compound	symmetry	method	result
monoclinic FeMnTl2Cl6	#12	r2SCAN+U+rVV10	sizes of spin moments (with spin-orbit coupling, Mn) 4.43 μB; sizes of spin moments (with spin-orbit coupling, Fe) 3.56 μB; net spin moment (with spin-orbit coupling) 1.00 μB per formula unit
monoclinic Zn2Pd3Hf2	#12	r²SCAN	nearest neighbours (Pd–Zn) 2.53 Å; nearest neighbours (Hf–Pd) 2.70 Å
monoclinic Al4Ga2Hf3	#12	r²SCAN	resistivity times mean free path along worst axis 34.8 ×10⁻¹⁶ Ω m²
Cr3Sb(PO4)6	P1	r2SCAN+U	field gradient Vzz (Sb) 1.44 ×10²¹ V/m²; field gradient's asymmetry (Sb) 0.97; quadrupole coupling size (Sb) 19.0 MHz; highest NQR line (Sb) 5.04 MHz
orthorhombic NH4Li2Be2F7	#62	r²SCAN	density 2.08 g/cm³
monoclinic Bi2Si2O7	#12	r2SCAN + SOC	valence spin splitting 0.00 meV; valence spin splitting coefficient α 0.00 eV Å; conduction spin splitting 0.00 meV; conduction spin splitting coefficient α 0.00 eV Å
CoNi2	C2/m	r²SCAN	mean Bader charge (Co) 0.15 e; mean Bader charge (Ni) -0.08 e
Y3Pd5	Cmcm	r²SCAN	reflectance (450 nm) 47 %; reflectance (550 nm) 47 %; reflectance (633 nm) 51 %; reflectance (650 nm) 51 %
monoclinic InZnBa	#12	r²SCAN	volume 30 Å³/atom
Na6MgF8	Fm-3m	r²SCAN	nearest neighbours (Mg–F) 1.99 Å; nearest neighbours (Na–F) 2.29 Å
orthorhombic GaZn2Mg	#63	r²SCAN	unscreened plasma energy of free electrons 5.89 eV; least unscreened plasma energy over polarisations 4.84 eV; lowest plasmon 12.95 eV; plasmonic quality −ε1/ε2 at 633 nm 0.16; sunlight absorbed by an opaque piece 29 %; daylight through a 10 nm film 8 %
tetragonal Ru3Ti2Y	#123	r²SCAN	electrons per atom (filled shells, Y 4d) 2.2; band centre from the Fermi level (filled shells, Y 4d) -2.15 eV; electrons per atom (filled shells, Ti 3d) 2.7; band centre from the Fermi level (filled shells, Ti 3d) -2.31 eV; electrons per atom (filled shells, Ru 4d) 7.4; band centre from the Fermi level (filled shells, Ru 4d) -2.31 eV
monoclinic IrAgCl6	#5	r2SCAN+rVV10	mean electron effective mass 6.50 m_e
Ti3SiC	Pnma	r²SCAN	unscreened plasma energy of free electrons 3.42 eV; least unscreened plasma energy over polarisations 1.81 eV; lowest plasmon 19.08 eV; sunlight absorbed by an opaque piece 48 %; daylight through a 10 nm film 27 %; width of hyperbolic range 0.00 eV
inverse spinel magnesium indium oxide	#74	r²SCAN	electrons per atom (filled shells, In 5s) 0.6; band centre from the valence band top (filled shells, In 5s) -4.45 eV; electrons per atom (filled shells, In 5p) 0.7; band centre from the valence band top (filled shells, In 5p) -2.72 eV; electrons per atom (filled shells, O 2p) 5.1; band centre from the valence band top (filled shells, O 2p) -1.79 eV
monoclinic Os2K4O9	#5	r²SCAN	sizes of spin moments (with spin-orbit coupling, Os) 0.33 μB